Calculated properties

According to r2SCAN+rVV10//rev-vdW-DF2, the surface reaction Mo(PF3)5_ads → Mo(PF3)4_ads + PF3_ads on Mo5Si3(110), Si termination (remark: this method puts whole depositions too far uphill) has a surface reaction energy ΔE, each adsorbate in its own cell of -1.20 eV. According to r2SCAN on HSE06 geometries, Cd(Ga)-v(N) in wurtzite gallium nitride (charge +1, spin 1/2, about Cs symmetry, nucleus: Ga with 4 N at 1.93 to 1.99 Å, 5.16 Å from the atom with the most spin) (remark: this charge is never the stable one) has a C_Q(⁶⁹Ga) of 14.0 MHz and a net spin within the atom's Voronoi cell of 0.004 electrons. According to r2SCAN, the bcc W Σ9 (114)[1-10] symmetrical tilt grain boundary containing Ti (replacing W, 1.17 solute atoms per nm²) has a smallest distance between an titanium atom and any tungsten atom of 2.71 Å, a titanium solute charge by Bader partitioning of 1.39 e and a normal expansion relative to the clean grain boundary of 0.01 Å. According to ωB97M-V//ωB97X-D3(BJ), the gas-phase silylation TaH3Cp2 + SiH4 → TaH3(SiH3)Cp + CpH (remark: not checked against measurements) has a ΔH_r(T = 298 K) of 259.9 kJ/mol, a free enthalpy of reaction Δ_rG at 100 °C and 1 bar of 236.5 kJ/mol, a free enthalpy of reaction Δ_rG at 200 °C and 1 bar of 229.8 kJ/mol, a free enthalpy of reaction Δ_rG at 300 °C and 1 bar of 223.0 kJ/mol and a free enthalpy of reaction Δ_rG at 400 °C and 1 bar of 216.1 kJ/mol. According to HSE06 ΔSCF on r2SCAN+rVV10 geometries, an O atom (bonded to 3 Si of the surface) of adsorbed atomic O on 4H-SiC (11-20), clean (adsorbate coverage of 0.93 per nm²) (remark: a bond of the surface opens) has an O 1s binding energy (referenced to the vacuum level of the adsorbate-free surface, calibrated to one measured line) of 537.68 eV. According to harmonic transition-state theory on RPBE//rev-vdW-DF2, the reaction (CH3)3CNH2* → (CH3)3CNH* + H* on Mo(110) precovered with 5.3 Br per nm² (1.12 nm² cell) (remark: the layer rearranges into a higher form than its reference, and a lower one may exist; any barrier to entering the layer is left out; may be too fast, as any rise to the separated fragments isn't counted) has a log10 of the reactive sticking probability at 300 °C, assuming no blocking by the layer of -17.2. At the RPBE on PBEsol geometries level, Sc solute substituting for Ta at the edge dislocation with Burgers vector 1/2⟨111⟩ in tantalum (Ta) (Im-3m, No. 229) (Burgers vector b = 1/2⟨111⟩, ξ = ⟨112⟩, glide on (110), linear defect density of 1 per 8.0 Å) (remark: the same calculation in r2SCAN missed its lab check) shows a defect–dislocation binding energy, positive for attraction of 0.65 eV. At the ωB97X-D3(BJ) level, the gas-phase reaction between Nb(CH3)3Cl2 and atomic H yielding Nb(CH2)(CH3)2Cl2 and H2 by abstraction shows a length of the reacting C–H bond in the first reactant of 1.10 Å, a MBO(C–H) for the reacting bond in the first reactant of 0.92, a Nb partial charge in the first reactant (Hirshfeld scheme) of 0.79 e and a Hirshfeld charge q(C) at the first reactant's reaction site of -0.28 e. According to PBEsol ΔSCF on r2SCAN+rVV10 geometries, a Cl atom (in Cl3H2NW; bonded to W; one of 3 alike) of the adsorbed product of the step O-WCl4* + NH3 → O-WCl3(NH2)* + HCl (earlier: WCl5 binds at O-H and loses Cl as HCl) on low-cristobalite SiO2 (101) facet terminated by single silanols at 4.9/nm² (adsorbate coverage of 0.61 per nm²) (remark: not checked against measurements; the product may have lower forms) has an E_B(Cl 2p3/2) − E_B(Cl 2p3/2, Cl bonded to H in HCl gas) of -3.02 eV. At the RPBE at r2SCAN's lattice level, C on La's site in hexagonal La2O3 (P-3m1) (charge +1, at a 4-fold site of O, 4-fold site of O and a 4-fold site of O, C1 symmetry, local vibrational mode: the 3rd highest of 6, mostly of atoms other than the defect's C) (remark: its lab check passed, but had no case like this; the structure may be metastable in r2SCAN) shows a harmonic vibrational wavenumber of 1004 cm⁻¹. According to HSE06, a Mo(i) center in sapphire (alumina) (charge +1, spin 1/2, about Ci symmetry, nucleus: O with 4 Al at 1.88 to 2.14 Å and 1 Mo at 2.12 Å, 2.12 Å from the atom with the most spin, mean of 2 alike) has an isotropic ¹⁷O HFCC of 1.63 MHz, an anisotropic part b of the ¹⁷O hyperfine interaction (A∥ = a_iso + 2b) of -3.91 MHz, an electric quadrupole interaction constant eQV_zz/h of O-17 of 1.69 MHz, an asymmetry of the EFG tensor of 0.75, a net spin within the atom's Voronoi cell of 0.034 electrons and a p-projected spin magnetization within the atom's PAW sphere of 0.009 electrons. At the ωB97M-V//ωB97X-D3(BJ) level, the gas-phase reaction W(NH2)3Cl3 + NH3 → W(NH2)4Cl2 + HCl (remark: this method missed its lab check on transition metals' reaction enthalpies) shows a ΔH_r(T = 298 K) of 48.2 kJ/mol, a free enthalpy of reaction Δ_rG at 100 °C and 1 bar of 46.6 kJ/mol, a free enthalpy of reaction Δ_rG at 200 °C and 1 bar of 45.8 kJ/mol, a free enthalpy of reaction Δ_rG at 300 °C and 1 bar of 44.8 kJ/mol and a free enthalpy of reaction Δ_rG at 400 °C and 1 bar of 43.6 kJ/mol. According to harmonic transition-state theory on rev-vdW-DF2, the reaction Br2* → 2 Br* on Si-terminated tetragonal WSi2(112) (remark: this method missed its lab check on barriers; no saddle, as the path falls straight to the products; a reactant or product has no intact minimum) has a log₁₀(k_−1/s⁻¹), reverse step, per site with θ = 1 for each reacting adsorbate, T = 300 °C of -11.7. According to collision-limit rate theory on CCSD(T)//ωB97X-D3(BJ), the gas-phase reaction Hf(OH)2F2 + H2O → Hf(OH)3F + HF (remark: the same calculation in ωB97M-V missed its lab check on rates; no saddle was found, and the real rate may be far lower) has an upper-bound log₁₀[k_∞(100 °C)/(cm³ molec⁻¹ s⁻¹)] of -15.8, an upper-bound log₁₀[k_∞(200 °C)/(cm³ molec⁻¹ s⁻¹)] of -14.3, an upper-bound log₁₀[k_∞(300 °C)/(cm³ molec⁻¹ s⁻¹)] of -13.3 and an upper-bound log₁₀[k_∞(400 °C)/(cm³ molec⁻¹ s⁻¹)] of -12.6. According to HSE06, an adatom of Pt on free-standing monolayer 1T-ZrS2 (remark: at one charge the adatom has sunk in, nearly as a split interstitial; such values missed their lab check) has a (2+/0) charge transition level above the VBM of 0.42 eV, a (2+/0) charge transition level below the CBM of 1.63 eV and an ε(+2/0) vs. vacuum of -6.69 eV. At the rev-vdW-DF2 level, the band of the C-H stretch of CH bonded to two C and Ir (the higher in wavenumber of 2 such; 4 modes per cell) at the reacting site after the step RuCp2 → Ru(C5H5)* + C5H5* on clean Ir(111) surface (1.0 nm² supercell) (remark: such values missed their lab check in r2SCAN+rVV10; the product may have lower forms) shows an intensity-weighted mean harmonic frequency of 3095 cm⁻¹.